First-principles data

At the hybrid DFT (HSE06) level, a substitutional K impurity at the Mg site in normal spinel Al2MgO4 (remark: the carriers may be the host's own; a charge may not be stable; the host's gap may be too narrow; not checked against measurements) shows an E(2+/1+) - E_VBM of 0.42 eV, an E_CBM - E(2+/1+) of 6.76 eV, an E(1+/0) - E_VBM of 0.97 eV and an E_CBM - E(1+/0) of 6.21 eV.

According to HSE06 (partly with r²SCAN force constants) + T-matrix and Boltzmann transport, a substitutional Si impurity at the In site in InN (q = +1, defect density 1×10²⁰ cm⁻³, without phonon-carrier scattering, orientational average) (remark: the same calculation in r2SCAN missed its lab check on dopants that give free carriers; the defect's scattering is probably a little low) has a suppression of the phonon thermal conductivity at 300 K of 50 % and an increase in inverse thermal conductivity at 300 K of 7.4 m K/kW.

At the r²SCAN molecular dynamics level, the recoil ejection of O from the surface of initially bare cubic TaN(100), then modified (added O: 7.8 per nm²) (single trajectory, topmost O bonded to 2 Ta atoms of the slab and given 11.1 eV of kinetic energy along the outward normal, 0.77 nm² supercell, T = 0 K) shows a restoring force on the oxygen atom at t = 54.72 fs of 0.39 eV/Å.

At the hybrid DFT (HSE06) level, interstitial Pt in ferroelectric LiNbO3 (R3c) (remark: a lower state may be missing; spin-orbit coupling matters here, and is left out; less sure for a partly filled d or f shell; the host's gap is unsure; the guest may have taken a host atom's site; this method missed its lab check) shows an E(0/2-) - E_VBM of 4.43 eV and an E_CBM - E(0/2-) of 0.70 eV.

At the r²SCAN+rVV10 level, a single Cu adatom on Os(0001) (remark: this method missed its lab check on barriers) shows an adatom migration barrier for hopping in the most favourable direction of 0.166 eV.

According to r²SCAN on HSE06 geometries, a substitutional Hf impurity at the Mg site in MgO (charge 0, spin 1, about C2h symmetry, nucleus: Mg with 6 O at 2.07 to 2.11 Å, 3.05 Å from the atom with the most spin, mean of 2 alike) (remark: the isotropic part lacks core polarization) has a ²⁵Mg Fermi contact term a_iso of -3.08 MHz and a ²⁵Mg axial hyperfine parameter b (A∥ = a + 2b) of -0.09 MHz.

According to rev-vdW-DF2, the band of the bend of CH bonded to two C and Hf (the 2nd highest in wavenumber of 6 such; one mode per cell) at the reacting site after the step HfCp(NMe2)3 → Hf(C5H5)(NMe2)2* + NMe2* on unpassivated Si(100) reconstructed into asymmetric dimers with p(2×2) periodicity (1.2 nm² supercell) (remark: the product may have lower forms) has an ω_harm of 1248 cm^-1.

At the r²SCAN on HSE06 geometries level, the O self-interstitial neighboring a substitutional Zr impurity at the La site in A-La2O3 (charge +2, spin 1/2, about C1 symmetry, nucleus: Zr with 6 O at 2.05 to 2.33 Å, part of the defect, 2.33 Å from the atom with the most spin) (remark: the isotropic part lacks core polarization; in a test radical the isotropic part was over 25% off the all-electron value) shows a b(⁹¹Zr) (axial hf coupling, A∥ = a + 2b) of 0.28 MHz.

At the r²SCAN+rVV10//rev-vdW-DF2 level, the reaction MoO2(acac)2* → MoO(acac)2* + O* on Mo(110) precovered with 14.3 Zn per nm² (1.75 nm² cell, acac: acetylacetonate) (remark: the same calculation in rev-vdW-DF2 missed its lab check on clean surfaces' barriers; it binds differently on the clean surface) shows a change in transition-state energy from the clean surface, with both energies relative to the gas of 5.41 eV.

According to PBEsol ΔSCF on r²SCAN+rVV10 geometries, an O atom (bonded to O, and to Ga of the surface) of intact adsorbed O3 on clean GaN(10-10) (areal coverage of 1.01 per square nanometer) (remark: not checked against measurements; at best metastable, as a reacted form is lower; less sure, as electrons probably drifted into a level that the hole pulls down) has a BE(O 1s) − BE(O 1s, O bonded to O in O3 gas) of -5.05 eV.

According to TASK on r²SCAN geometries, wz-CdSe (P6_3mc) with 1.39% Al substitution on the Cd sublattice, 2.4×10²⁰ cm⁻³ (periodically arranged neutral impurities, cell dimensions from r2SCAN+rVV10 for the undoped crystal, no spin-orbit interaction) (remark: not checked against measurements) has a n/N_D of 1.

According to HSE06 on r²SCAN geometries, an O atom (bonded to 4 Zn; 3.58 Å from the defect) at an O vacancy (charge 0; the missing O was bonded to 5 Zn; nearest metals Zn at 1.9 Å, Zn at 2.0 Å, Zn at 2.1 Å, Zn at 2.4 Å and Zn at 2.6 Å) in amorphous Ga-Zn oxide (Ga:Zn = 1:5) (remark: such values missed their lab check; a learned potential made the glass) has a nuclear quadrupole coupling constant C_Q of ¹⁷O of -2.64 MHz.

At the LAK on r²SCAN geometries level, an O atom (bonded to 3 In and 1 Zn; 3.16 Å from the defect) at an O vacancy (charge +2; the missing O was bonded to 2 In, 1 Ga and 1 Zn; nearest metals In at 2.3 Å, Zn at 2.5 Å, Ga at 2.8 Å, In at 2.8 Å and Ga at 3.0 Å) in In-Ga-Zn oxide (amorphous, 1:1:2 metal atomic ratio) (remark: such values missed their lab check; a learned potential made the glass) shows a nuclear quadrupole coupling constant C_Q of ¹⁷O of -2.79 MHz.

At the DFT (r2SCAN) level, an In atom (with a share of the trapped electrons; neighbours O at 2.13, 2.16, 2.24 and 2.28 Å; nearest metal Zn at 2.85 Å; 1.81 Å from the defect) at an O vacancy (charge 0; the missing O was bonded to 3 In and 1 Zn; nearest metals In at 1.8 Å, Zn at 2.1 Å, In at 2.3 Å, In at 2.3 Å and Ga at 3.3 Å) in In-Ga-Zn oxide (amorphous, 2:1:1 metal atomic ratio) (remark: a learned potential made the glass) shows a number of s electrons gained within the atom's sphere on introducing the defect of 0.17.

According to r²SCAN+rVV10 + harmonic transition-state theory on rescaled r²SCAN geometries and vibrations, diffusion of interstitial F in orthorhombic Mo2C (Pbcn, orthorhombic) (HF/H2 atmosphere with 1 bar of each gas, along the fastest direction [001], extrapolated from the dilute regime assuming no compound forms) (remark: not checked against measurements) has a log₁₀[Φ/(atoms m⁻¹ s⁻¹)] at 100 °C of -29.6, a log₁₀[Φ/(atoms m⁻¹ s⁻¹)] at 400 °C of -8.7 and a log₁₀[Φ/(atoms m⁻¹ s⁻¹)] at 800 °C of 1.1.

According to rev-vdW-DF2//r²SCAN+rVV10, the etch step (*N)SiF3 + HF(g) + HF(g) → *NH + HF(g) + SiF4(g) (HF breaking the last Si-N back bond, with a second HF as the proton's relay; once the site has reacted with 2 HF; the site also has a dative bond) on Si3N4(0001) (β phase) covered by NH2 at 6.0 per nm² and NH at 6.0 per nm² (surface unit cell of 1.50 nm²) (remark: r2SCAN+rVV10 missed its lab check on barriers; a higher saddle may lie on the way; a lower path may exist; the reference surface relaxed to a lower form; the saddle covers only a later part of the step; the saddle covers only part of the step) has a reverse barrier height referenced to the adsorbed products of 2.34 eV.

At the DFT (r2SCAN) level, F_O in amorphous In-Ga-Zn-O (In:Ga:Zn = 1:1:4) (at an O position whose bonds measured 1.84 and 1.88 Å to Ga and 2.02 and 2.25 Å to Zn before the defect was created) (remark: a learned potential made the glass; not checked against measurements; one site in one model; includes a lasting rearrangement of the glass) shows a Fermi level, counted upwards from the conduction band minimum, at which the ion takes two electrons and parts into a neutral O vacancy and a distant ion (charge +1) of 0.81 eV.

According to HSE06 ΔSCF, a Si atom (bonded to 4 O at 1.57 to 1.73 Å; 2.1 Å from the defect's centre; 1.6 Å into the amorphous SiO2 from the interface) at an O vacancy (charge +2; 3.1 Å into the amorphous SiO2 from the interface) in a stack of amorphous Hf0.5Zr0.5O2 film on amorphous SiO2 (remark: atoms' shifts narrowly missed their lab check; one small model of the interface; includes a wider rearrangement of the stack; the frozen core made Si's shifts 12% too large in test molecules) has a ΔBE(Si 2p) vs. the interior mean of defect-free amorphous SiO2 of 0.76 eV.

At the PBEsol with a finer k-mesh on r²SCAN+rVV10 geometries level, a shorted capacitor of wurtzite AlN (0001) between W(110) electrodes (8 cation planes thick, bcc W strained to fit the film, abrupt single-domain model, polarized from bottom to top, with one N vacancy in the layer of cation plane 5 from the bottom, one per 42 Å², neutral cell) (remark: not checked against measurements) shows an energy of vacancy formation (uncorrected, N2 reservoir at 0 K) of 5.34 eV.

According to DFT (r2SCAN), a Ti atom (bonded to 1 C at 2.12 Å, 4 Al at 2.80 to 3.05 Å and 4 Ti at 2.90 to 2.93 Å; 2.1 Å from the defect's centre; 4.1 Å into the electrode from the electrode's outer plane) at a C vacancy (2.0 Å into the electrode from the electrode's outer plane) in a stack of HfO2 (amorphous) contacted on both sides by Ti3AlC(001) (remark: one small model of the interface; the stack's own moments are left out) has a net atomic charge of Ti from Bader analysis of the ground state of 0.76 e.

At the HSE06 on r²SCAN geometries level, an O atom (bonded to 1 Ga and 3 Zn; 3.98 Å from the defect) at an O vacancy holding one H (charge +1; as H on metal; the missing O was bonded to 1 In, 1 Ga and 1 Zn; nearest metals Zn at 1.9 Å, In at 2.2 Å, In at 3.0 Å, Zn at 3.1 Å and Zn at 3.1 Å) in In-Ga-Zn oxide (amorphous, 2:1:3 metal atomic ratio) (remark: such values missed their lab check; a learned potential made the glass; includes a lasting rearrangement of the glass) shows a nuclear quadrupole coupling constant C_Q of ¹⁷O of -2.96 MHz.

According to rev-vdW-DF2//r²SCAN+rVV10, the removal of one surface atom as AlI(g) on initially bare Al(111), after adsorbing 7.3 I per nm² (0.83 nm² cell) (remark: not checked against measurements; a rebuilt layer, which a real surface needn't reach; an upper bound) has a lowest removal energy found among the sites, with any ligands supplied by the surface of 2.01 eV.

According to r²SCAN ΔSCF, a substitutional Y impurity at the Zr site neighboring a substitutional F impurity at the O site in ordered Hf0.5Zr0.5O2 (Pc, monoclinic) (polar orthorhombic phase, Hf and Zr in alternate (001) planes, charge 0, on the O site with 2 Zr at 2.04 to 2.16 Å and 1 Hf at 2.13 Å, atom: Y with 6 O at 2.19 to 2.34 Å and 1 F at 2.20 Å, part of the defect) (remark: such values missed their lab check, which had only other elements) has an Y 3d core-level shift with respect to Y_Hf in the -1 charge state of 0.48 eV, an initial-state contribution to the Y 3d core-level shift relative to substitutional Y on the Hf site in charge state -1 of 0.43 eV and a final-state component of the Y 3d CLS (vs. Y_Hf with q = -1) of 0.05 eV.

At the LAK on r²SCAN geometries level, a Ga atom (bonded to 4 O; 2.47 Å from the defect) at an O vacancy holding two H (charge 0; as one H on metal and a hydroxyl; the missing O was bonded to 3 In; nearest metals In at 2.0 Å, In at 2.2 Å, In at 2.3 Å, Zn at 3.0 Å and In at 3.2 Å) in a-InGaZnO4 (remark: such values missed their lab check; a learned potential made the glass; includes a lasting rearrangement of the glass) shows a C_Q (e²qQ/h) of ⁷¹Ga of 19.0 MHz.

According to r²SCAN+rVV10//rev-vdW-DF2, HCOOH* decomposition to HCOO* and H* on the (111) face of rhodium carrying 1.9 acetylacetonate groups per square nanometer (1.57 nm² cell, acac: acetylacetonate) (remark: the same calculation in rev-vdW-DF2 missed its lab check on clean surfaces' barriers; the slab's lower magnetic state isn't used) has a transition-state energy relative to the adsorbed reactant of 0.27 eV and an E_a of the reverse step, with the products adsorbed apart as the reference of 0.97 eV.

According to r²SCAN+rVV10, the band of the skeletal bend at N bonded to two C, Hf and Ir (mixed with the skeletal bend at Hf bonded to three Ir and three N; the lower in wavenumber of 2 such; 2 modes per cell) at the reacting site after the step Hf(NMe2)4 → Hf(NMe2)3* + NMe2* on clean Ir(111) surface (1.0 nm² supercell) (remark: not checked against measurements; the product may have lower forms) has an infrared intensity per cell for polarization perpendicular to the surface of 2.4 km/mol.

At the HISS level, the Ga_Si substitutional defect near the Si3N4/Al0.25Ga0.75N interface, polar-face model (2.8 Å into the amorphous Si3N4 from interface 2, the N face, (000-1), of Al0.25Ga0.75N against Si3N4, at a site bonded to 4 N) (remark: one site in one model; shallow levels aren't counted) shows a preferred charge state in the p-type limit (Fermi level at the Al0.25Ga0.75N VBM) of 1 e and a thermodynamically stable charge state at E_F = E_CBM in Al0.25Ga0.75N of -1 e.

According to r²SCAN ΔSCF, P on Si's site next to Si on Hf's site in HfSiO4 (I41/amd) (charge +1, atom: Si with 5 O at 1.75 to 1.88 Å and 1 Si at 2.56 Å, part of the defect) (remark: such values missed their lab check; the frozen core may make Si's shifts 10 to 20% too large) has a Si 2p XPS chemical shift relative to the defect-free host of 2.68 eV, a Si 2p initial-state CLS vs. defect-free bulk of 3.04 eV and a screening contribution to the Si 2p binding-energy shift with respect to the pristine crystal of -0.36 eV.

At the HSE06+D3(BJ) level, a vacant O site near the amorphous HfO2/monolayer WSe2 interface (interface 1, 2.0 Å into a-HfO2, site CN = 3 (Hf), ε_F at VBM of ML-WSe2, μ set by the O2 molecule) (remark: one site in one model; the defect moves or rebonds away from this site; includes a wider rearrangement of the stack; a lower structure may be missing; not checked against measurements) shows an E^f (q = +2) of 3.02 eV.

According to RPBE//rev-vdW-DF2, the reaction Ru(C2H5)Cp(CO)2* → Ru(C2H5)Cp(CO)* + CO* on Ru(0001) precovered with 5.0 O per nm² (1.59 nm² cell) (remark: the reactant is unbound in this method, so this means little) has a transition-state energy relative to the adsorbed reactant of 0.03 eV.

According to r²SCAN on HSE06 geometries, a substitutional Mn impurity at the Ti site in rutile TiO2 (charge -2, spin 5/2, about D2h symmetry, nucleus: Mn with 6 O at 2.07 to 2.11 Å, part of the defect and with the most spin) (remark: not checked against measurements) has an e²Qq/h (⁵⁵Mn) of 15.0 MHz.

At the r²SCAN on r²SCAN+rVV10 geometries level, a surface W atom (bonded to 10 W, and to Ti of the adsorbate; level with the adsorbate-free surface's top heavy atom) beside the adsorbed product of the step TiCl4 → TiCl3* + Cl* on clean W(110) surface (areal coverage of 0.88 per square nanometer) (remark: the product may have lower forms) shows a Bader atomic charge q(W) in the electronic ground state of -0.23 e and a Bader charge on W in the core-hole state, including the charge of the hole of -0.84 e.